Compound & Space group & Theory & Result \\
\hline
titanium platinum silicide TiPtSi & #62 & r²SCAN & states at the Fermi level per eV per atom of its element (Ti 3d) 0.31; states at the Fermi level per eV per atom of its element (Pt 5d) 0.066; states at the Fermi level per eV per atom of its element (Si 3p) 0.038 \\
Zr-Co-Pt compound Zr8Co2Pt & #12 & r²SCAN & states at the Fermi level per eV per atom of its element (Zr 4d) 0.81; states at the Fermi level per eV per atom of its element (Co 3d) 0.35; states at the Fermi level per eV per atom of its element (Pt 5d) 0.39 \\